At the r2SCAN+rVV10 level, the reaction MoO2Cl2 → MoOCl2* + O* at a full inhibitor layer of aniline (bound by aniline → C6H6N* + H*; 4.5 per nm²) on clean C54-TiSi2(001) (in-plane cell area 1.57 nm²) (remark: the slab has a lower form) shows a Bader charge of the reacting Ti atom at the transition state of 1.64 e, a Bader charge of the reacting Mo atom at the transition state of 1.97 e and a Bader charge of the reacting O atom at the transition state of -1.49 e.

According to DD-RSH-CAM, indium-site platinum in zinc-blende InAs (remark: spin-orbit coupling matters here, and is left out; less sure for a partly filled d or f shell; this method missed its lab check) has a (+/0) CTL above the VBM of 0.28 eV and a (+/0) CTL below the CBM of 0.25 eV.

At the r2SCAN+rVV10 level, the reaction S-S + HF → S-F + H-S of one molecule with one S-S bond in glassy GeS2 (at one 2.02 Å bond picked for a low product and as typical, with the attacked S bonded to 1 S and 1 Ge, and the leaving S to 1 S and 1 Ge at an angle of 105° to the bond) (remark: barely checked against measurements; a learned potential made the glass; probably about 0.2 eV too low, to judge by coupled cluster on molecules) shows a reaction barrier measured from the free molecule and the empty glass of 2.33 eV and an activation energy relative to the molecule's lowest-energy state next to the bond of 2.70 eV.

According to RPBE//r2SCAN+rVV10, the reaction PH3(g) → PH2* + H* (dissociative adsorption) at the two atoms of one dimer (bare Si and bare Si) on clean Si(001)-2×1 having a lone antimony atom in the subsurface position just under the site (in-plane supercell area 2.36 nm²) (remark: not checked against measurements) has a ΔE_ads before reaction (negative if bound) of -0.69 eV and a reaction energy ΔE, separated reactants → product of -1.55 eV.

At the r2SCAN + one-dimensional multiphonon theory with HSE06 coupling level, gallium-site rhenium in ZnGaInO4 in P2/m (no cation disorder, net spin moment per supercell 1 μB in charge state +3 and 2 μB in charge state +2) (remark: other routes probably dominate; the repulsion is overstated; such values missed their lab check badly, and real capture can be far faster) shows a σp(T = 300 K) for direct multiphonon capture of a hole at a defect of charge +2 of 2.7e-23 cm².

At the HSE06 level, a hydrogen–oxygen defect pair (H_{i}–O_{i}) in zinc-blende SiGe (an ordered alloy, charge 0, spin 1/2, about Cs symmetry, nucleus: Si with 4 Ge at 2.40 Å, 5.98 Å from the atom with the most spin) (remark: this charge is never the stable one; the isotropic part lacks core polarization) shows a ²⁹Si A-tensor principal component of least magnitude of -22.6 MHz, a ²⁹Si principal hyperfine coupling constant (intermediate in magnitude) of -23.6 MHz and a largest-magnitude principal value of the ²⁹Si hyperfine tensor of -31.5 MHz.

At the binary-encounter-Bethe (BEB) theory on Hartree-Fock orbitals with an ωB97M-V threshold level, gaseous LuMe2 (name: dimethyllutetium) (remark: not checked against measurements; Hartree-Fock's electronic state may differ from DFT's) shows a total cross section for ionization by electron impact at 8 eV of 0.599 Å², a total cross section for ionization by electron impact at 10 eV of 1.15 Å², a total cross section for ionization by electron impact at 12 eV of 1.97 Å², a total cross section for ionization by electron impact at 15 eV of 3.32 Å², a total cross section for ionization by electron impact at 20 eV of 5.83 Å² and a total cross section for ionization by electron impact at 30 eV of 8.74 Å².

According to r2SCAN + Landauer transport, the interface between fcc Ir(111) and B20-type CoSi(001) (bottom layer named first, 15:5 surface-cell coincidence, residual strain ≤ 1%, close-packed rows at 3° to those of the preceding crystal) (remark: this method missed its lab check on sharp joins of pure metals; an idealized interface; sensitive to the cell, as the crystal has few channels) has a specific resistance for spin-up electrons of 44.3 fΩ m² and a RA of the spin-down channel alone of 44.9 fΩ m².

At the harmonic transition-state theory on RPBE//rev-vdW-DF2 level, the surface reaction Ti(CH3)(NH)Cl3_ads → Ti(CH3)Cl3_ads + NH_ads at the N/Ti-terminated (100) surface of TiN (remark: the barrier may be too low, as DFT didn't follow the whole path) shows a log10 k_fwd (s⁻¹) at 200 °C of -9.7, a log10 k_fwd (s⁻¹) at 300 °C of -5.9, a log10 k_fwd (s⁻¹) at 400 °C of -3.3 and a lg(k_rev/s⁻¹) at 300 °C, site-normalised, unit coverages of -0.8.

According to harmonic transition-state theory on RPBE//rev-vdW-DF2, the reaction Al(CH3CH(CH2)CH3)Cl* → AlCl* + CH3CH(CH2)CH3* on Al/Sc-terminated Al3Sc(111) has a log10 k_fwd (s⁻¹) at 200 °C of 0.4, a log10 k_fwd (s⁻¹) at 300 °C of 2.6, a log10 k_fwd (s⁻¹) at 400 °C of 4.1 and a lg(k_rev/s⁻¹) at 300 °C, site-normalised, unit coverages of 5.9.

At the r2SCAN level, interstitial H in a stack of orthorhombic Hf0.5Zr0.5O2 between TiN(111) electrodes (interface 2, 1.8 Å from the electrode's surface plane, 6.3×10¹³ /cm²) (remark: one site in one model) shows a ΔN_Bader of the electrode due to the defect (positive for electrons gained) of -0.16, a d(H–Ti), shortest bond of the H atom of 1.79 Å and a net Bader charge of the H atom of -0.66 e.

At the non-spin-polarized r2SCAN+rVV10//rev-vdW-DF2 level, the reaction CH2C* → CH2* + C* on Rh(111) (remark: the same calculation in rev-vdW-DF2 missed its lab check; these minima needn't be the lowest) shows a ΔE‡_fwd relative to the local minimum adjoining the TS on the reactant side of 1.559 eV and a reverse barrier from the local minimum just after the transition state of 0.988 eV.